Calculated properties

CoNiMn2 (space group P4/mmm); DFT-PBEsol; volume per atom 11.5 A^3/atom
CaY2HfP4 (space group P2/m), Sc substituting for Hf, 1 in 4; DFT-r2SCAN; electronic density of states near the Fermi level (within about 0.4 eV) 0.184 states/eV per atom
Au₂Nb₃ (space group I4/mmm), molybdenum substituting for niobium (next to 2 Au and 12 Nb), substituted fraction x = 1/15; DFT-HSE06; substitution energy 0.00 eV
ZnCd₂S₃ (101̄0) surface (space group P6₃mc), 6.9 Å thick film; DFT-r2SCAN; E_vac − E_VBM 6.09 eV
SnCr₄ (space group I4/m); DFT-HSE06; volume per atom 12.8 A^3/atom
Co₅TaTi₆ (001) surface (space group Immm), 6.3 Å thick film; DFT-r2SCAN (remark: doubtful); γ_surf 2.28 J m-2
Pt₅MoV₄ (110) surface (space group P4/mmm), 7.6 Å thick film; HSE12; computed energy band gap 0.00 eV
Sn₃Ge₆Si (space group Cm), aluminum substituting for tin (site 1 of 3), substituted fraction x = 1/9; DFT-r2SCAN; electronic density of states near the Fermi level (within about 0.4 eV) 0.146 states/eV per atom
Ga₄InP₂As₃ (space group I4̄m2), zinc substituting for gallium (next to 4 As), substituted fraction x = 1/20; DFT-r2SCAN; computed widest DOS gap near the Fermi level E_F 1.051 eV; computed gap between the highest occupied and lowest unoccupied levels 0.000 eV
CaCu4In8 (space group C2/m), neutral In vacancy (site 2 of 4), 26-atom cell; DFT-PBEsol; electronic density of states near the Fermi level (within about 0.4 eV) 0.335 states/eV per atom
LaPd4P2 (space group P42/mnm), Te substituting for P, 1 in 8; DFT-PBEsol; substitution energy 0.80 eV
Y3Sc2 (space group R-3m), (11-20) surface, 5.1 Å film; HSEsol; computed energy band gap 0.00 eV